First-principles data

formula & space group & functional & result \\
\hline
MnTi2Cl6 & P-31m & r2SCANh & theoretical smallest direct gap 2.01 eV; density 2.80 g/cm3 \\
K3Bi2(PO4)3 & P-3 & HSEsol & theoretical smallest direct gap 5.12 eV; theoretical band gap including spin-orbit coupling 4.13 eV; density 4.50 g/cm3; signed distance to the hull of all other phases (positive above) 36 meV per atom \\
RbRaBr3 & Pnma & HSE06 & theoretical smallest direct gap 5.12 eV \\
RbAu(SO4)2 & P-1 & HSE06 & theoretical smallest direct gap 3.81 eV; density 4.13 g/cm3 \\